DFT results

| compound | case | functional | remark | log10 of the rate constant of the reaction from the adsorbed state in s⁻¹ (250 °C) |
|---|---|---|---|---|
| amorphous HfO₂ with 6.7 OH/nm² | reaction O-H* + Hf(MeCp)2Me2 → O-Hf(MeCp)Me2* + MeCpH (Hf(MeCp)2Me2 = dimethylbis(methylcyclopentadienyl)hafnium) at a full inhibitor layer of acetylacetone (enol) (bound by Hacac + OH* → C5H7O2* + H2O; 3.3 per nm²), surface cell area 1.19 nm², p = 10 Pa | transition-state theory on ωB97M-V//r2SCAN+rVV10 | not checked against measurements; from a constrained structure, not a true saddle; one patch of a glass that a learned potential made; with estimated vibrations | -34.8 |